Simulation summary

* 2H-WSe2:Te (P63/mmc, [Te] = 6.7×10²⁰ cm⁻³, 2.08% of Se sites), bulk layered crystal, periodic array of neutral dopants, at the undoped r2SCAN+rVV10 lattice, no spin-orbit coupling: LAK on r2SCAN+rVV10 geometries (remark: the same calculation in HSE06 missed its lab check) calculated doping-induced band gap change between the host-like band edges -0.013 eV
* fluorinated monoclinic HfO2(001), with 7.6 bridging F per nm², C atom (bonded to 3 H and C) of intact adsorbed EtSH, coverage 0.95 per nm²: HSE06 ΔSCF on r2SCAN+rVV10 geometries (remark: not checked against measurements; one of several forms of this termination; the surface is metastable, as it has a lower form) Eb(C 1s) − Eb(1s of C bonded to 3 H and C in gaseous EtSH) -0.15 eV